DFT (r2SCAN) predicts that NiAl2S4 (P3m1, #156) has a magnetization M of 0.00 Bohr magnetons per atom.

r²SCAN+rVV10 gives LaCI (C2/m) a magnetization M of 0.00 Bohr magnetons per atom.